{"compound": "low-cristobalite SiO2(101) (single-silanol coverage: 4.9 nm⁻²)", "system": "band of the antisymmetric C-H stretch of CH2 bonded to C and N (mixed with the symmetric C-H stretch of CH3 bonded to C; the higher in wavenumber of 2 such; one mode per cell) at the reacting site after the step O-H* + Hf(NEtMe)4 → O-Hf(NEtMe)3* + HNEtMe, supercell cross-section 1.6 nm²", "method": "r2SCAN+rVV10", "remark": "not checked against measurements; the product may have lower forms", "infrared intensity (per cell, field normal to the surface) [km/mol]": 0.2}
{"compound": "bare silicon (001) surface with a 2×1 reconstruction", "system": "band of the wag of AsH2 bonded to Si (one mode per cell) at the reacting site after the step AsH3(g) → AsH2* + H* (at neighbouring atoms of two dimers in one row (bare Si and bare Ge)), supercell cross-section 2.4 nm²", "method": "r2SCAN+rVV10", "remark": "not checked against measurements; this method's intensities are noisy on Si and Ge, and weak ones by twofold or more; the product may have lower forms", "infrared intensity (per cell, field normal to the surface) [km/mol]": 5.6}